Computed values

| Compound | Space group | Case | Theory | Remark | Result |
|---|---|---|---|---|---|
| Cu2HgGeSe2S2 | C2 | (110) surface | r2SCAN | - | specific surface energy 0.41 J m-2 |
| Zr3N2 | R-3c | (11-23) surface | r2SCAN | - | specific surface energy 1.95 J m-2 |
| cubic NpAl3 intermetallic | Pm-3m | - | r2SCAN | - | mean formation energy of a set of vacancies 1.76 eV |
| monoclinic nickel platinum germanide (Ni3PtGe4) | P2_1/m | (012) surface plane | r2SCAN | - | ΔE_ads of undissociated H2O at the r²SCAN level -0.35 eV |
| cubic La3GeCl3 (110) surface | I4_132 | - | r2SCAN | - | ΔE_ads of undissociated CH4 at the r²SCAN level -0.23 eV |
| beta-thallium(I) orthovanadate (010) surface | - | - | r2SCAN | on (010), nearest to O and Tl | H2 dissociation barrier starting from the gas-phase molecule at the r2SCAN level 0.77 eV; r2SCAN saddle-point energy for H2 dissociation 0.77 eV; r2SCAN dissociative adsorption energy of H2 (adjacent fragments) 0.74 eV |
| Be16Si16As16P15N | P1 | - | r²SCANh | - | theoretical band gap E_g 1.76 eV |
| Sr3SiO | Pnma | - | r²SCAN+rVV10 | - | formation energy from the elements -1.53 eV atom⁻¹ |
| rhombohedral neodymium iridium bromide (NdIrBr) | R-3m | - | rev-vdW-DF2 | - | elongation of the equilibrium morphology 1; particle flatness (Wulff model) 10.12; fractional area of the dominant set of symmetry-equivalent faces on the Wulff polyhedron 84 %; weighted surface energy of the Wulff shape 0.25 J m-2; equilibrium morphology sphericity 0.44 |
| NaNd5Se8 | I-4 | As on Se's site | the study of a defect (r²SCAN+rVV10, against HSE06's band edges) | - | defect formation enthalpy at mid-gap E_F under the growth conditions most favourable to the defect 0.90 eV |
| monoclinic NiTeO4 | P2_1/c | - | r²SCAN+U | - | G 93 GPa; modulus of elasticity 235 GPa |
| triclinic RhCd8Ag16Si7O32 | P1 | - | r2SCAN | the magnetic order is undecided | net spin moment 0.02 Bohr magnetons per atom |